crystal	symmetry	case	theory	remark	result
NiCp2 adsorbed on bare monoclinic ZrO2(-111)	-	coverage 0.75 per nm², intact	RPBE-D3//r2SCAN+rVV10	not checked against measurements	adsorption energy, defined as E(adsorbate/surface) − E(surface) − E(free adsorbate) -0.82 eV
zinc-blende AlP	F-43m	Ta on Al's site, charge +2, no free-carrier scattering, 1e20 defects/cm³	r2SCAN + T-matrix and Boltzmann transport	this method missed its lab check on dopants that give free carriers; the defect's scattering is probably a little low	kL (T = 300 K, boundary scattering length 20 nm) 9.55 W/(m K); kL (T = 300 K, boundary scattering length 100 nm) 16.6 W/(m K); kL (T = 300 K, boundary scattering length 1000 nm) 23.1 W/(m K)
second saddle point along the reaction path for Hf–O bond rupture by HCl in water-solvated Hf(OH)F₂-OHf(OH)₃ (cluster model for HfO₂)	-	3 further explicit waters, etchant at 1 mol/L, its parts already together, a path on which the metal first binds the new group; at this point: Hf-O breaks	B3LYP-D4/C-PCM	-	Hf-O bond distance (bond to the leaving group) 3.240 Å; magnitude of the imaginary frequency ν‡ 86 cm-1
Pd3Be	Cmcm	-	DFT (r2SCAN)	not checked against measurements	ρ₀λ product along a (constant mean free path approximation) 9.57 ×10⁻¹⁶ Ω m²; (ρ₀λ)_b, constant mean free path 12.5 ×10⁻¹⁶ Ω m²; resistivity–mean free path product for transport along c, constant-λ approximation 14.9 ×10⁻¹⁶ Ω m²; direction-averaged ρ₀λ product (constant mean free path approximation) 11.9 ×10⁻¹⁶ Ω m²
glassy Ga₂O₃	-	O atom (bonded to 3 Ga at 1.84 to 1.93 Å), quenched structure 6, no defects	HSE06 on r2SCAN geometries	such values missed their lab check; a learned potential made the glass	nuclear quadrupole coupling constant C_Q of ¹⁷O 5.53 MHz
gaseous WOF	-	name: fluorooxotungsten	G0W0@ωB97X-D3(BJ)//ωB97X-D3(BJ)	not checked against measurements	binding energy of the occupied level numbered 1 from the HOMO, degenerate sets counted once 9.5 eV; binding energy of the occupied level numbered 2 from the HOMO, degenerate sets counted once 9.7 eV; binding energy of the occupied level numbered 3 from the HOMO, degenerate sets counted once 9.9 eV; binding energy of the occupied level numbered 4 from the HOMO, degenerate sets counted once 12.8 eV; binding energy of the occupied level numbered 5 from the HOMO, degenerate sets counted once 13.1 eV; binding energy of the occupied level numbered 6 from the HOMO, degenerate sets counted once 13.1 eV
InGaZnO₄	P2/m	Sn–Li complex (Sn(In)–Li(Zn)), cation-ordered model, 6-fold O-coordinated In site, mean neighbour distance 2.19 Å, spin moment 1 μB at charge +1 and 0 μB at charge 0, higher-energy local minimum at charge +1	hybrid DFT (HSE06)	the pair isn't bound at some charges	ε(+/0) − Ev 0.22 eV; Ec − ε(+/0) 2.80 eV
amorphous HfO2 with 6.7 F per nm²	-	Cl atom (bonded to Zr, and to 2 Hf of the surface) of intact adsorbed ZrCl4, coverage 0.84 per nm²	PBEsol ΔSCF on r2SCAN+rVV10 geometries	its lab check passed, but had no case like this; one small patch, and a learned potential made the glass; the surface is metastable, as it has a lower form; a bond of the surface opens	Cl 2p3/2 BE (vs. E_vac of the adsorbate-free surface, one-point calibration to experiment) 204.97 eV
TaSi₂	P6₂22	unsupported (10-10) film with a thickness of 1.2 nm, made, 17 atomic layers, symmetric Si termination, as-cut d12 = 0.66 Å to the subsurface Si layer, T = 300 K, I ∥ [0001]	PBEsol on rescaled r2SCAN geometries	not checked against measurements	Sharvin conductance per unit width with EF shifted by -0.2 eV 2.70 G₀/nm; Sharvin conductance per unit width with EF shifted by -0.1 eV 4.37 G₀/nm; Sharvin conductance per unit width with EF shifted by +0.1 eV 5.88 G₀/nm; Sharvin conductance per unit width with EF shifted by +0.2 eV 5.12 G₀/nm
hafnon (HfSiO₄)	-	P–La complex (P(Si)–La(Hf)), charge -2, atom: P with 3 O at 1.57 Å and 1 Si at 2.30 Å, part of the defect	DFT (r2SCAN)	-	QTAIM atomic charge of P in the ground state 2.30 e
adsorbate-free Pt(111) surface	-	ordered monolayer of the thiol C12H23F3S (R-SH → RS* + ½ H2, R = 12,12,12-trifluorododecyl), 1-molecule cell, 5 molecules/nm²	r2SCAN+rVV10 on rev-vdW-DF2 geometries	not checked against measurements	reaction energy per molecule relative to the uncoated surface and gas-phase molecules (negative = favorable) -2.55 eV; work function of the surface without the monolayer 5.84 eV
α-Al₂O₃(0001) (hydroxylated, bridging OH: 15.3 nm⁻²)	-	band of the symmetric C-H stretch of CH3 bonded to Si (2 modes per cell) at the reacting site before the step O-H* + O-SiMe2(NMe2)* → (O)2SiMe2* + HNMe2 (earlier: SiMe2(NMe2)2 binds at O-H and loses NMe2 as HNMe2), cell area 1.4 nm²	DFT (PBEsol)	not checked against measurements	surface-normal component of the infrared intensity per cell 0.1 km/mol
PtAl₂	Fm-3m	Pt-site Cr	DFT (r2SCAN)	not checked against measurements	solution energy of Cr relative to bulk Cr and bulk Pt 4.16 eV
Ga-on-Si substitution near the SiO₂/polar Al₀.₂₅Ga₀.₇₅N interfaces	-	2.3 Å into amorphous SiO₂ from interface 1 (metal-polar Al₀.₂₅Ga₀.₇₅N(0001)/SiO₂), site bonded to 4 O	hybrid DFT (HSE06)	one site in one model; involves a charge at which the stack's own anions bond to each other; not converged with the cell's size; this method missed its lab check	defect transition level (+1/-1) above EV of Al₀.₂₅Ga₀.₇₅N 0.45 eV; (+1/-1) charge transition level below the CBM of Al₀.₂₅Ga₀.₇₅N 3.27 eV; (+1/-1) charge transition level above the VBM of amorphous SiO₂ 1.45 eV; separation between the amorphous SiO₂ conduction-band edge and the +1/-1 trap level, EC − Et 6.02 eV
a-Ta₂O₅ surface, OH coverage 4.7 nm⁻²	-	reaction O-H* + O-Ta(NtBu)(NEt2)2* → (O)2Ta(NtBu)(NEt2)* + HNEt2 (later ligand exchange; following O-H* + Ta(NtBu)(NEt2)3 → O-Ta(NtBu)(NEt2)2* + HNEt2; the grafted Ta is bonded to one O of the surface), 1.27 nm² surface cell	rev-vdW-DF2//r2SCAN+rVV10	not checked against measurements; may be largely strain; one patch of a glass that a learned potential made; other bonds change too; the starting surface has a lower form	reaction energy including product desorption 0.14 eV; reaction energy, final state = products on the surface before desorption -0.34 eV; energy needed to release the adsorbed product into the gas phase 0.48 eV
gaseous Mn(SiH3)(CO)5	-	name: pentacarbonyl(silyl)manganese	ωB97X-D3(BJ)	-	stockholder (Hirshfeld) charge on Mn -0.09 e; silyl group charge (Hirshfeld) -0.09 e; minimum Hirshfeld charge on a single CO ligand 0.01 e; most positive carbonyl ligand charge (Hirshfeld) 0.04 e